At the r²SCAN level, RhV3S4 (rhodium vanadium sulfide) (C2/m) shows a net magnetic moment μ of 0.00 μB/atom.

According to r²SCAN, intermetallic CoNiRhZn (F-43m) has a net magnetic moment μ of 0.75 μB/atom.